Calculated properties

Hf(N(CH3)2)4-then-SiH2Cl2 thermal ALD process for HfSi on Si-terminated HfSi(210) (axes b < c < a), doses: 10 Pa for 2 s then 100 Pa for 10 s, with 5 s purges by a mean-field microkinetic model on optB88-vdW//rev-vdW-DF2 (worse than guessing on published processes) (remark: this model missed its lab check; growth from the precursor alone may be false; the model has no sink for the precursor's carbon, so any that stays limits growth; saturation is unsure, as dense layers rebuild the surface; no growth of HfSi, with solid C favoured; that may be false, as this functional puts deposition too far uphill; the precursor alone deposits more if its residues can form a compound) -> net Hf growth per cycle (400 °C) 0.00 atoms/nm², net Si growth per cycle (400 °C) 0.00 atoms/nm²